DFT results

compound & case & method & remark & result \\
\hline
a-InGaZnO₄ & Ga atom (bonded to 4 O; 3.87 Å from the defect) at an O vacancy (charge 0; the missing O was bonded to 1 In, 1 Ga and 2 Zn; nearest metals In at 1.7 Å, Zn at 1.9 Å, Zn at 2.1 Å, Ga at 2.6 Å and In at 3.3 Å) & HSE06 on r2SCAN geometries & such values missed their lab check; a learned potential made the glass & C_Q (e²qQ/h) of ⁷¹Ga 25.8 MHz \\
Ru(10-11) with adsorbed cyclo-C(CH₂CH₃)CH₂CH₂CH₂CHCH & - & rev-vdW-DF2 & - & q_ads (Bader) -0.38 e; ΔΦ (after minus before adsorption) at one adsorbate per 0.93 nm² -1.28 eV; top harmonic vibrational frequency of the adsorbed species 3007 cm^-1 \\